Calculated properties

ωB97X-D3(BJ) run on reactant adduct in the vapor-phase protolysis step Ti(OH)2Br2 + H2O → Ti(OH)3Br + HBr, singlet finished: scissile Ti–Br bond distance = 2.41 angstrom, Ti–Br Mayer BO (bond cleaved in the reaction) = 0.94, scissile H–O bond distance = 0.97 angstrom, H–O Mayer BO (bond cleaved in the reaction) = 0.95, Ti-O bond distance (bond that forms during the reaction) = 2.34 angstrom, Mayer bond order of the Ti–O bond formed in the reaction = 0.31